DFT results

SnCr7 (I4/mmm) was studied in PBEsol+DMFT, where its long-time d-shell moment in the paramagnet (maximum over sites) equals 0.390 μB, its maximum instantaneous local moment of a d shell equals 2.050 μB and its quasiparticle mass renormalisation equals 1.418. Mn5FeAu2N2 (I4/mmm) was studied in PBEsol+DMFT, where its long-time d-shell moment in the paramagnet (maximum over sites) equals 3.518 μB and its maximum instantaneous local moment of a d shell equals 3.690 μB. Rh3Cr (Pm-3m) (+2% biaxial strain in (001), no Poisson relaxation) was studied in PBEsol+DMFT, where its long-time d-shell moment in the paramagnet (maximum over sites) equals 1.936 μB, its maximum instantaneous local moment of a d shell equals 2.799 μB and its quasiparticle mass renormalisation equals 2.801. Ni6Cu2Zn (Fmmm) was studied in PBEsol+DMFT, where its long-time d-shell moment in the paramagnet (maximum over sites) equals 0.246 μB, its maximum instantaneous local moment of a d shell equals 1.008 μB and its quasiparticle mass renormalisation equals 2.030. Within PBEsol+DMFT, PdAu2F5 (C2/m) is found to have a long-time d-shell moment in the paramagnet (maximum over sites) of 1.726 μB and a maximum instantaneous local moment of a d shell of 1.802 μB. Within PBEsol+DMFT, ScTi2N3 (P-3m1) is found to have a long-time d-shell moment in the paramagnet (maximum over sites) of 0.061 μB, a maximum instantaneous local moment of a d shell of 1.407 μB and a quasiparticle mass renormalisation of 1.156. Within PBEsol+DMFT, AlTi2BaO6 (Cm) (+2% axial strain along [001] at fixed cross-section) is found to have a long-time d-shell moment in the paramagnet (maximum over sites) of 0.987 μB and a maximum instantaneous local moment of a d shell of 1.382 μB. orthorhombic SnPd was studied in PBEsol+DMFT, where its long-time d-shell moment in the paramagnet (maximum over sites) equals 0.000 μB, its maximum instantaneous local moment of a d shell equals 0.707 μB and its quasiparticle mass renormalisation equals 1.010. Within PBEsol+DMFT, RuCr3Nb2Mn2 (Pmmm) is found to have a long-time d-shell moment in the paramagnet (maximum over sites) of 2.875 μB and a maximum instantaneous local moment of a d shell of 3.236 μB. V3SrO8 (P21/m) was studied in PBEsol+DMFT, where its long-time d-shell moment in the paramagnet (maximum over sites) equals 0.915 μB and its maximum instantaneous local moment of a d shell equals 1.593 μB. Within PBEsol+DMFT, MnSnF6 (P-1) is found to have a long-time d-shell moment in the paramagnet (maximum over sites) of 4.903 μB and a maximum instantaneous local moment of a d shell of 4.913 μB. SnB2MoO6 (R-3) was studied in PBEsol+DMFT, where its long-time d-shell moment in the paramagnet (maximum over sites) equals 1.846 μB and its maximum instantaneous local moment of a d shell equals 2.180 μB. Within PBEsol+DMFT, Ruddlesden–Popper V2Sr3O7 is found to have a long-time d-shell moment in the paramagnet (maximum over sites) of 0.488 μB, a maximum instantaneous local moment of a d shell of 1.578 μB and a quasiparticle mass renormalisation of 1.750. Zn6Pd2Cr (C2/m) (in the unit cell of CrPd2Au6) was studied in PBEsol+DMFT, where its long-time d-shell moment in the paramagnet (maximum over sites) equals 4.120 μB and its maximum instantaneous local moment of a d shell equals 4.220 μB. TiZrGe2O8 (I-4) (under biaxial strain of -1.2% in the (001) plane) was studied in PBEsol+DMFT, where its long-time d-shell moment in the paramagnet (maximum over sites) equals 0.000 μB and its maximum instantaneous local moment of a d shell equals 1.153 μB. Within PBEsol+DMFT, full-Heusler Co2MnGe (under biaxial strain of -0.8% in the (001) plane) is found to have a long-time d-shell moment in the paramagnet (maximum over sites) of 3.380 μB and a maximum instantaneous local moment of a d shell of 3.564 μB. Within PBEsol+DMFT, Sc2AgCuBa4O8 (I4/mmm) is found to have a long-time d-shell moment in the paramagnet (maximum over sites) of 0.000 μB, a maximum instantaneous local moment of a d shell of 0.350 μB and a quasiparticle mass renormalisation of 1.000. YFe2Ge2 (I4/mmm) was studied in PBEsol+DMFT, where its long-time d-shell moment in the paramagnet (maximum over sites) equals 1.576 μB, its maximum instantaneous local moment of a d shell equals 2.233 μB and its quasiparticle mass renormalisation equals 3.336. Al3CoW2 (R-3m) (under biaxial strain of -1.5% in the (0001) plane) was studied in PBEsol+DMFT, where its long-time d-shell moment in the paramagnet (maximum over sites) equals 0.088 μB, its maximum instantaneous local moment of a d shell equals 1.339 μB and its quasiparticle mass renormalisation equals 1.152. Within PBEsol+DMFT, ZrCr4Se8 (P-3m1) (in the unit cell of Cr4TiSe8) is found to have a long-time d-shell moment in the paramagnet (maximum over sites) of 2.994 μB and a maximum instantaneous local moment of a d shell of 3.266 μB. Within PBEsol+DMFT, Fe2RhRuP4 (Pm) is found to have a long-time d-shell moment in the paramagnet (maximum over sites) of 0.207 μB, a maximum instantaneous local moment of a d shell of 1.638 μB and a quasiparticle mass renormalisation of 1.301. TiSi2-type titanium digermanide (under uniaxial strain of +1% in the [100] direction) was studied in PBEsol+DMFT, where its long-time d-shell moment in the paramagnet (maximum over sites) equals 0.077 μB, its maximum instantaneous local moment of a d shell equals 1.638 μB and its quasiparticle mass renormalisation equals 1.114. Within PBEsol+DMFT, CuNi2 (P-3m1) (under biaxial strain of -1.5% in the (0001) plane) is found to have a long-time d-shell moment in the paramagnet (maximum over sites) of 0.282 μB, a maximum instantaneous local moment of a d shell of 1.016 μB and a quasiparticle mass renormalisation of 2.118. Within PBEsol+DMFT, FePd6Ir (P4/mmm) is found to have a long-time d-shell moment in the paramagnet (maximum over sites) of 2.962 μB and a maximum instantaneous local moment of a d shell of 3.072 μB. Within PBEsol+DMFT, Mn2Rh3Ge (P-3m1) (at 9 GPa) is found to have a long-time d-shell moment in the paramagnet (maximum over sites) of 3.819 μB and a maximum instantaneous local moment of a d shell of 3.938 μB. PdNiBaP4 (I-4m2) (under uniaxial strain of -1% in the [100] direction) was studied in PBEsol+DMFT, where its long-time d-shell moment in the paramagnet (maximum over sites) equals 0.063 μB, its maximum instantaneous local moment of a d shell equals 0.978 μB and its quasiparticle mass renormalisation equals 1.108. Within PBEsol+DMFT, Pt3Nb (I4/mmm) is found to have a long-time d-shell moment in the paramagnet (maximum over sites) of 0.109 μB, a maximum instantaneous local moment of a d shell of 1.707 μB and a quasiparticle mass renormalisation of 1.058. Fe2CoMn (P4/mmm) (+1.5% axial strain along [001] at fixed cross-section) was studied in PBEsol+DMFT, where its long-time d-shell moment in the paramagnet (maximum over sites) equals 1.803 μB and its maximum instantaneous local moment of a d shell equals 2.600 μB. Within PBEsol+DMFT, CrMnMoO6 (P312) (remark: not the ground state) is found to have a long-time d-shell moment in the paramagnet (maximum over sites) of 3.111 μB and a maximum instantaneous local moment of a d shell of 3.289 μB. Within PBEsol+DMFT, MnCuKCl6 (P312) is found to have a long-time d-shell moment in the paramagnet (maximum over sites) of 4.134 μB and a maximum instantaneous local moment of a d shell of 4.228 μB. Ru2CaBaO6 (Pmn21) (under 7.5 GPa pressure) was studied in PBEsol+DMFT, where its long-time d-shell moment in the paramagnet (maximum over sites) equals 1.110 μB, its maximum instantaneous local moment of a d shell equals 1.813 μB and its quasiparticle mass renormalisation equals 2.337. Within PBEsol+DMFT, Ni2Pt2Fe3Mn3 (P4mm) is found to have a long-time d-shell moment in the paramagnet (maximum over sites) of 3.653 μB and a maximum instantaneous local moment of a d shell of 3.793 μB.